Computed values

Sn on In's site with added H near the interface of amorphous HfO2 on amorphous In3GaZn2O8 (6.6 Å into the amorphous In3GaZn2O8 from interface 1) was studied in HSE06 hybrid DFT (remark: one site in one model; not checked against measurements), where its EB, positive when bound, relative to interstitial H 6.3 Å deep in amorphous In₃GaZn₂O₈, EF = E_VBM of amorphous In₃GaZn₂O₈ equals 0.00 eV, its hydrogen binding energy with respect to interstitial H 6.3 Å into amorphous In₃GaZn₂O₈ (positive = bound), Fermi level in the middle of the amorphous In₃GaZn₂O₈ band gap equals 0.00 eV and its hydrogen binding energy with respect to interstitial H 6.3 Å into amorphous In₃GaZn₂O₈ (positive = bound), Fermi level at the conduction-band minimum of amorphous In₃GaZn₂O₈ equals 0.00 eV.